Computed values

Compound  Case  Method  Remark  Core-level Zn 2p binding-energy shift (relative to its element's mean in the defect-free film) [eV]
amorphous form of InGaZnO₄  Zn atom (with a share of the trapped electrons; neighbours O at 1.91 and 1.93 Å; nearest metal In at 2.62 Å; 4.95 Å from the defect) at interstitial H (charge -1; as a hydroxyl; nearest metals In at 2.6 Å, Zn at 2.6 Å, Ga at 2.7 Å, Ga at 2.8 Å and In at 3.0 Å)  HSE06 ΔSCF on r2SCAN geometries  not checked against measurements; a learned potential made the glass; metals trap two of the electrons, and in HSE06 such forms are almost never as stable as charge +1; includes a lasting rearrangement of the glass; without the cell's charged background, about 0.2 eV higher per unit of positive charge  0.26